DFT results

| compound | symmetry | case | functional | remark | ²⁷Al quadrupolar coupling constant [MHz] | local spin population from Voronoi analysis [electrons] |
|---|---|---|---|---|---|---|
| alpha-Al2O3 | R-3c | germanium substituting for aluminum neighboring an oxygen self-interstitial, charge 0, spin 1/2, about C1 symmetry, nucleus: Al with 7 O at 1.87 to 2.12 Å, 2.01 Å from the atom with the most spin | PBEsol on HSE06 geometries | this charge is never the stable one | -2.07 | -0.004 |
| wurtzite AlN | - | hafnium substituting for aluminum neighboring hydrogen at an interstitial site, charge -1, spin 1/2, about C1 symmetry, nucleus: Al with 4 N at 1.87 to 1.90 Å, 5.25 Å from the atom with the most spin | PBEsol on HSE06 geometries | - | 2.09 | 0.011 |